CuTiGe in No. 62 by DFT (r2SCAN) → volume per atom 14.4 Å^3/atom
TiZr in No. 38 by DFT (r2SCAN) → volume per atom 20.4 Å^3/atom